Simulation summary

Ti3C2As (P63/mmc, hexagonal), -2% biaxial strain in the (10-10) plane by r2SCAN+D3(BJ) -> calculated electronic band gap 0.0 eV
MgTlO6Cl (P312, trigonal) by r²SCAN -> density of states N(E) averaged over approximately EF ± 0.2 eV 0.455 states/eV per atom, Voigt–Reuss–Hill shear modulus 37.33 GPa, polycrystalline Young's modulus (Hill) 101.9 GPa, C11 236.3 GPa, C12 115.0 GPa, C13 63.34 GPa
BaLa5O8 (I-4, tetragonal) by HSE -> density of states N(E) averaged over approximately EF ± 0.4 eV 0.267 states/eV per atom
Rb2NbBr2I4 (I4/mmm, tetragonal) by SevenNet-l3i5 (machine-learned potential) -> formation energy from the elements -1.2 eV per atom
Sr2Ca2Bi2Se (I4/mmm, tetragonal), at 4 GPa by OFR2 -> median ħω of optical transitions 3.026 eV
LiSbS2 (Pnma, orthorhombic) by r2SCAN+D3(BJ) -> calculated direct gap Eg,dir 1.962 eV
MgV2O4 (Fd-3m), on the lattice of MgCo2O4 by GGA-PBEsol -> net spin moment 0.4 μ_B/atom
FeMn2PtNi4 (Pmmm, orthorhombic) by r²SCAN (remark: not the ground state) -> K0 186 GPa
n-butane (C4H10), at 4 GPa by rVV10 (remark: doubtful) -> reciprocal of the direction-averaged inverse hole effective mass 1.793 m_0
InAl4N2As3 (R3m), on the lattice of InGa4N2As3 by vdW-DF3-opt2 -> density of states N(E) averaged over approximately EF ± 0.2 eV 0.068 states/eV per atom
AuAg (I41/amd, tetragonal), started as I41/amd by HSE03 -> V/N 18 Å^3/atom
Y2VCo2 (Immm, orthorhombic), on the lattice of Y2TaCo2 by r²SCAN -> average nearest-neighbor distance 2.593 Å, average distance from the V site to its 4 nearest neighbors 2.336 Å